## CuAl2 (copper dialuminide) (I4/mcm), self-supporting film (orientation (101), thickness 1.12 nm), 18 atomic layers, Al termination top and bottom, bulk-truncated d12(Al–Cu) = 0.34 Å, ordered Cl adatoms (4.3 nm⁻²) on the top face only
PBEsol on rescaled r2SCAN geometries results
remark: not checked against measurements; for the clean film: partly reconstructed from the ideal cut
adsorption energy per Cl atom (against ½ Cl2, negative if bound, without zero-point energy): -2.38 eV

## Cu (copper) (Fm-3m), self-supporting film (orientation (110), thickness 1.14 nm), 9 atomic planes, ordered array of 5.5 Cl adatoms per nm² on the upper surface
RPBE on rescaled r2SCAN geometries results
remark: not checked against measurements
adsorption energy per Cl atom (against ½ Cl2, negative if bound, without zero-point energy): -1.86 eV